Calculated properties

At the DFT (r2SCAN) level, orthorhombic CaCu2Zn5 intermetallic [Immm] shows a Cu 3d electron count per atom (filled states) of 9.8, a barycentre of the filled part of the Cu 3d band referenced to the Fermi energy of -3.34 eV, a Zn 3d electron count per atom (filled states) of 10 and a barycentre of the filled part of the Zn 3d band referenced to the Fermi energy of -7.45 eV.

At the r2SCAN+U level, tetragonal ZnMn(SeO4)2 [I-4m2] shows an O 2p electron count per atom (filled states) of 4.9 and a mean energy of the filled oxygen 2p states measured from the valence band edge of -3.12 eV.

According to DFT (r2SCAN), monoclinic barium silver chromium selenide (BaAgCrSe3) [P21/m] has an Ag 4d electron count per atom (filled states) of 9.8, a mean energy of the filled silver 4d states measured from the valence band edge of -4.21 eV, a Ba 5p electron count per atom (filled states) of 6.0, a mean energy of the filled barium 5p states measured from the valence band edge of -13.38 eV, a Cr 3d electron count per atom (filled states) of 4.7 and a mean energy of the filled chromium 3d states measured from the valence band edge of -2.49 eV.

At the r2SCAN+rVV10 level, Hg3SiSe2F6 [P-3m1] shows a F 2p electron count per atom (filled states) of 5.7 and a mean energy of the filled fluorine 2p states measured from the valence band edge of -2.07 eV.

At the DFT (r2SCAN) level, rhombohedral Ba2Sr2Mg3 intermetallic [R-3m] shows a Ba 5p electron count per atom (filled states) of 6.0 and a barycentre of the filled part of the Ba 5p band referenced to the Fermi energy of -14.32 eV.

At the DFT (r2SCAN) level, Cs2IrO2F4 [C2/m] shows a Cs 5p electron count per atom (filled states) of 5.9, a mean energy of the filled cesium 5p states measured from the valence band edge of -7.10 eV, an Ir 5d electron count per atom (filled states) of 6.1, a mean energy of the filled iridium 5d states measured from the valence band edge of -5.23 eV, an O 2p electron count per atom (filled states) of 4.7 and a mean energy of the filled oxygen 2p states measured from the valence band edge of -3.33 eV.

At the DFT (r2SCAN) level, La2Rh4CuGa3 [P-4m2] shows a Cu 3d electron count per atom (filled states) of 9.7, a barycentre of the filled part of the Cu 3d band referenced to the Fermi energy of -2.64 eV, a Ga 4s electron count per atom (filled states) of 1.2, a barycentre of the filled part of the Ga 4s band referenced to the Fermi energy of -6.82 eV, a Ga 4p electron count per atom (filled states) of 2.0 and a barycentre of the filled part of the Ga 4p band referenced to the Fermi energy of -2.88 eV.

According to r2SCAN+rVV10, rhombohedral BaCaPBr [R3m] has a Ba 5p electron count per atom (filled states) of 6.0, a mean energy of the filled barium 5p states measured from the valence band edge of -12.67 eV, a P 3p electron count per atom (filled states) of 5.0, a mean energy of the filled phosphorus 3p states measured from the valence band edge of -0.47 eV, a Br 4p electron count per atom (filled states) of 5.8 and a mean energy of the filled bromine 4p states measured from the valence band edge of -4.13 eV.

At the DFT (r2SCAN) level, Au2SbTe [R3m] shows an Au 5d electron count per atom (filled states) of 9.6, a barycentre of the filled part of the Au 5d band referenced to the Fermi energy of -4.68 eV, a Sb 5s electron count per atom (filled states) of 1.9, a barycentre of the filled part of the Sb 5s band referenced to the Fermi energy of -9.15 eV, a Sb 5p electron count per atom (filled states) of 3.2 and a barycentre of the filled part of the Sb 5p band referenced to the Fermi energy of -3.42 eV.

According to DFT (r2SCAN), monoclinic lanthanum zinc silicide (LaZn3Si2) [C2/m] has a Si 3p electron count per atom (filled states) of 3.6 and a barycentre of the filled part of the Si 3p band referenced to the Fermi energy of -3.77 eV.

According to DFT (r2SCAN), tetragonal CrCo4Al5 intermetallic [P4/mmm] has a Cr 3d electron count per atom (filled states) of 5.1, a barycentre of the filled part of the Cr 3d band referenced to the Fermi energy of -2.23 eV, a Co 3d electron count per atom (filled states) of 8.1, a barycentre of the filled part of the Co 3d band referenced to the Fermi energy of -2.11 eV, an Al 3p electron count per atom (filled states) of 2.3 and a barycentre of the filled part of the Al 3p band referenced to the Fermi energy of -4.32 eV.

At the DFT (r2SCAN) level, SrTaO2N [Cc] shows a Ta 5d electron count per atom (filled states) of 2.5, a mean energy of the filled tantalum 5d states measured from the valence band edge of -4.25 eV, an O 2p electron count per atom (filled states) of 5.1, a mean energy of the filled oxygen 2p states measured from the valence band edge of -3.69 eV, a N 2p electron count per atom (filled states) of 4.3 and a mean energy of the filled nitrogen 2p states measured from the valence band edge of -2.34 eV.

According to DFT (r2SCAN), Cs2Th(AsO4)2 [I41/amd] has a Cs 5p electron count per atom (filled states) of 6.0, a mean energy of the filled cesium 5p states measured from the valence band edge of -6.29 eV, a Th 6d electron count per atom (filled states) of 1.3, a mean energy of the filled thorium 6d states measured from the valence band edge of -2.81 eV, a Th 5f electron count per atom (filled states) of 0.6 and a mean energy of the filled thorium 5f states measured from the valence band edge of -1.75 eV.

At the DFT (r2SCAN) level, Cs2RbSnF6 [R-3m] shows a Sn 5p electron count per atom (filled states) of 0.7, a mean energy of the filled tin 5p states measured from the valence band edge of -5.44 eV, a F 2p electron count per atom (filled states) of 5.7 and a mean energy of the filled fluorine 2p states measured from the valence band edge of -4.32 eV.

At the DFT (r2SCAN) level, rhombohedral La6RuIr2Au intermetallic [R3] shows an Ir 5d electron count per atom (filled states) of 8.0, a barycentre of the filled part of the Ir 5d band referenced to the Fermi energy of -2.69 eV, an Au 5d electron count per atom (filled states) of 9.5 and a barycentre of the filled part of the Au 5d band referenced to the Fermi energy of -5.30 eV.

At the DFT (r2SCAN) level, Tl4CdV5O15Cl [P4] shows a V 3d electron count per atom (filled states) of 2.9, a mean energy of the filled vanadium 3d states measured from the valence band edge of -3.46 eV, an O 2p electron count per atom (filled states) of 4.8, a mean energy of the filled oxygen 2p states measured from the valence band edge of -2.46 eV, a Cl 3p electron count per atom (filled states) of 5.6 and a mean energy of the filled chlorine 3p states measured from the valence band edge of -1.42 eV.

At the DFT (r2SCAN) level, orthorhombic Sr2Ca2Cu3GaO9 [Ima2] shows a Cu 3d electron count per atom (filled states) of 9.2, a barycentre of the filled part of the Cu 3d band referenced to the Fermi energy of -2.81 eV, a Ga 4s electron count per atom (filled states) of 0.5, a barycentre of the filled part of the Ga 4s band referenced to the Fermi energy of -5.43 eV, a Ga 4p electron count per atom (filled states) of 0.8 and a barycentre of the filled part of the Ga 4p band referenced to the Fermi energy of -3.09 eV.

According to DFT (r2SCAN), tetragonal magnesium ruthenium silicide (MgRu3Si2) [P4/mmm] has a Ru 4d electron count per atom (filled states) of 7.7, a barycentre of the filled part of the Ru 4d band referenced to the Fermi energy of -2.47 eV, a Si 3p electron count per atom (filled states) of 2.6 and a barycentre of the filled part of the Si 3p band referenced to the Fermi energy of -4.63 eV.

At the DFT (r2SCAN) level, tetragonal Ti5NiZn4 intermetallic [P4/mmm] shows a Ti 3d electron count per atom (filled states) of 3.1, a barycentre of the filled part of the Ti 3d band referenced to the Fermi energy of -1.56 eV, a Ni 3d electron count per atom (filled states) of 8.8, a barycentre of the filled part of the Ni 3d band referenced to the Fermi energy of -2.51 eV, a Zn 3d electron count per atom (filled states) of 9.9 and a barycentre of the filled part of the Zn 3d band referenced to the Fermi energy of -7.25 eV.

According to DFT (r2SCAN), CaZrPd6 [P4/mmm] has a Zr 4d electron count per atom (filled states) of 2.7, a barycentre of the filled part of the Zr 4d band referenced to the Fermi energy of -3.07 eV, a Pd 4d electron count per atom (filled states) of 9.4 and a barycentre of the filled part of the Pd 4d band referenced to the Fermi energy of -2.60 eV.

According to DFT (r2SCAN), orthorhombic CsNaSi2O5 [Pna21] has a Cs 5p electron count per atom (filled states) of 5.9, a mean energy of the filled cesium 5p states measured from the valence band edge of -6.22 eV, a Si 3p electron count per atom (filled states) of 0.9, a mean energy of the filled silicon 3p states measured from the valence band edge of -4.48 eV, an O 2p electron count per atom (filled states) of 5.2 and a mean energy of the filled oxygen 2p states measured from the valence band edge of -2.39 eV.

At the r2SCAN+rVV10 level, trigonal lithium bismuth magnesium bromide (LiBiMgBr6) [P-31c] shows a Bi 6s electron count per atom (filled states) of 2.0, a mean energy of the filled bismuth 6s states measured from the valence band edge of -9.25 eV, a Bi 6p electron count per atom (filled states) of 2.0, a Br 4p electron count per atom (filled states) of 5.5 and a mean energy of the filled bromine 4p states measured from the valence band edge of -1.55 eV.

At the DFT (r2SCAN) level, orthorhombic PaSc2Fe2 intermetallic [Immm] shows a Fe 3d electron count per atom (filled states) of 7.0 and a barycentre of the filled part of the Fe 3d band referenced to the Fermi energy of -1.86 eV.

According to DFT (r2SCAN), Lu5As2O10Cl [C2/m] has an As 4p electron count per atom (filled states) of 1.7, a mean energy of the filled arsenic 4p states measured from the valence band edge of -4.39 eV, an O 2p electron count per atom (filled states) of 4.9, a mean energy of the filled oxygen 2p states measured from the valence band edge of -3.17 eV, a Cl 3p electron count per atom (filled states) of 5.5 and a mean energy of the filled chlorine 3p states measured from the valence band edge of -2.30 eV.